Zr2SeS2 (C2/m) by r2SCAN, for the best-conducting or the mean polarisation (remark: above a zero of ε1 at 2.12 eV that is too damped to count) -> energy of the first plasmon for the polarisation of highest conductivity or averaged over polarisations 19.75 eV
In5Co2Zr4 (P2/m), wavelength: 555, thickness: 200 by PBEsol, for the best-conducting or the mean polarisation (remark: above a zero of ε1 at 1.13 eV that is too damped to count) -> energy of the first plasmon for the polarisation of highest conductivity or averaged over polarisations 13.73 eV